Simulation summary

According to hybrid DFT (HSE06), CuTaO3 [Cmcm] has a N_v*K* (electrons, HSE06) of 3.1, a m_e* (HSE06, lightest direction) of 0.34 m₀, a m_e* (HSE06, heaviest direction) of 14.01 m₀, a HSE06 minimum direct CB1–CB2 splitting near the CBM of 0.15 eV, an assured n-type complexity factor calculated with the HSE06 hybrid functional of 2.6 and an assured HSE06 electron DOS effective mass of 0.99 m₀.
According to DFT (r2SCAN), the (110) surface of monoclinic Co4Al13 [C2/m] (no spin) has a surface energy γ of 1.51 J m-2.
At the r²SCAN+rVV10 level, Lu2IrIn [P4/mmm] shows a ΔH_f of -0.80 eV/atom.
According to r²SCAN+rVV10, Sr10Bi4O3 [I4/mmm] has an elongation of the equilibrium crystal habit of 1, a flatness of the crystal's equilibrium form of 1.63, a percentage area of the main crystallographic form in the equilibrium habit of 44 %, a surface energy weighted by Wulff facet area fractions of 0.39 J m-2, a formation energy at a particle size of 5 nm of -1.611 eV/atom and an ECS sphericity of 0.84.
According to the study of a defect (r²SCAN+rVV10, against HSE06's band edges), interstitial H in trigonal Te [P3121] has a defect formation energy at mid-gap under the most favorable growth conditions of 1.61 eV.
At the DFT (r2SCAN) level, 2H-carborundum [P6_3mc] shows a theoretical VBM–CBM gap of 2.65 eV. Measurements on it find a band gap of 3.33 eV (2H, indirect, exciton gap).
According to r²SCAN (on a learned potential's structures, which DFT didn't relax again where its forces were small, with any size correction from that potential's own relaxations), HgCd2O3 [R-3m] has a lowest energy barrier for long-range migration of interstitial Cu of 0.684 eV.
At the r²SCANh level, Magnéli phase tetravanadium heptoxide shows a ΔH_f of -2.78 eV/atom. In the lab, V4O7 (P-1) shows a formation enthalpy of -2663.6 kJ/mol (298 K).
At the DFT (r2SCAN) level, V_O[0] in Ti3GeO8 [P2/m] (oxygen chemical potential at its upper limit) shows a defect formation energy of 4.78 eV.
According to DFT (r2SCAN), the (110) surface of inverse Heusler Fe2CoSi [F-43m] has a WF of 4.78 eV.
At the G0W0@r²SCAN (with r²SCAN's spin-orbit coupling added) level, K2HgSnTe4 [I-42m] shows a minimum vertical band gap from one-shot GW with spin-orbit coupling of 1.56 eV and a lowest direct bandgap relative to the fundamental bandgap (one-shot GW with spin-orbit interaction) of 0.29 eV.
According to r²SCAN+rVV10, KMgBi [P4/nmm] has a ΔH_f of -0.62 eV/atom.